First-principles data

A two-dimensional structure of CaZnAsCl in R-3m (1 ML) was studied in HSE06+D3, where its electron affinity equals 3.43 eV.
Within HSE06, the Hf_Ti defect in TiNb₅ in C2/m (site fraction 1/4) is found to have a density of states within about 0.4 eV of the Fermi level of 1.112 states/eV per atom.
Within HSEsol, V₅Al in Cmmm is found to have a theoretical band gap of 0.00 eV.
The Li_Nb defect in NbO (niobium monoxide) in Pm-3m (doped with 8.33% lithium) was studied in HSE06, where its density of states within about 0.4 eV of the Fermi level equals 0.222 states/eV per atom.
Within HSE06, W₂Al in P-3m1 (remark: doubtful: it includes the strain energy of another functional's geometry) is found to have a formation energy of -0.02 eV/atom.
Within HSE06, the V_S× defect in Cd₂SSe in P-4m2 (supercell of 32 atoms) is found to have a theoretical widest gap near the Fermi level of 1.824 eV and a theoretical gap between filled and empty levels of 1.824 eV.
Within PBEsol, Mg₂Cd₃Se₂Te₃ in I-4m2 is found to have a bulk modulus of 43 GPa.
a PdPb₂(100) slab in I4/mcm (thickness t = 13.8 Å) was studied in PBEsol, where its work function equals 3.85 eV.
The Se_O defect (4-fold site) in post-perovskite calcium iridate (site fraction 1/18) was studied in HSE03, where its density of states within about 0.4 eV of the Fermi level equals 0.301 states/eV per atom.
a GaAlNAs(100) slab in Pmn2₁ (thickness t = 3.5 Å) was studied in r2SCAN, where its surface energy equals 0.61 J/m2.
LaNiGe2 in Pnma was studied in vdW-DF2, where its density of states within about 0.4 eV of the Fermi level equals 0.441 states/eV per atom.
The V_Rh× defect in Ca₂Rh₃As in R-3m (supercell of 24 atoms) was studied in SG4, where its density of states within about 0.4 eV of the Fermi level equals 0.541 states/eV per atom.
a Nb₃As₂P(010) slab in Imm2 (thickness t = 5.1 Å) was studied in r2SCAN, where its work function equals 4.64 eV.
AsSe₂ in C2/m was studied in r2SCAN+D3(BJ), where its lattice constant a equals 15.67 Å, its lattice constant b equals 3.846 Å and its lattice constant c equals 12.05 Å.
Within B1WC, Pt substituting for Ti in LiNbO3-type MgTiO3 in R3c (1 in 8) is found to have a theoretical widest gap near the Fermi level of 3.521 eV and a theoretical gap between filled and empty levels of 3.521 eV. When undoped MgTiO3 (geikielite, R-3) is measured, the band gap is 3.7 eV.
A neutral P vacancy (site 1 of 6) in GaB2P3 in Cm (24-atom cell, from the pure elements) was studied in r2SCAN (remark: doubtful: the cell, or its vacuum, may be too small for this result), where its formation energy equals 4.15 eV.
The (10-11) surface of SrO (strontium oxide) in P6₃/mmc (thickness t = 9.0 Å) was studied in PET-OMAD-S (machine-learned potential), where its surface energy equals 1.02 J/m2.
The (010) surface of HgZnS2 in Cm (9.8 Å film) was studied in HSE06, where its theoretical band gap equals 2.19 eV.
The Sn_Cu× defect in AuCuIn₂Sn₄ in P3m1 (32-atom cell, chemical potentials of the pure elements) was studied in PBEsol, where its formation energy equals 0.31 eV.
Ti₃CrN₄ in Cmmm was studied in r2SCAN, where its lattice constant a equals 5.951 Å, its lattice constant b equals 8.439 Å, its lattice constant c equals 2.991 Å, its density equals 5.563 g/cm³, its mean distance to the nearest neighbour equals 2.101 Å and its mean distance from Cr to its 6 nearest neighbours equals 2.092 Å.
Hf₉Re₄O₃ in P6₃/mmc was studied in r2SCAN, where its density of states within about 0.4 eV of the Fermi level equals 0.564 states/eV per atom.
The Ni_Ir defect in Sr₄IrO₆ in R-3c (site fraction 1/4) was studied in CAM-B3LYP, where its net spin moment of the cell equals 3 μB.
The Mn_Cu defect in triclinic copper tungstate (site fraction 1/4) was studied in HSE06 (remark: not the ground state), where its theoretical gap between filled and empty levels equals 0.118 eV, its net spin moment of the cell equals 7.999 μB and its largest spin moment on one atom equals 4.433 μB.
Within r2SCAN, the Mo_Si defect (12-fold site) in C49 titanium disilicide in Cmcm (doped with 12.5% molybdenum) is found to have a lattice constant a of 3.705 Å, a lattice constant b of 12.82 Å, a lattice constant c of 3.676 Å, a mean distance from the doped site to its 12 nearest neighbours of 2.746 Å and a change in volume per atom of 2.610 %.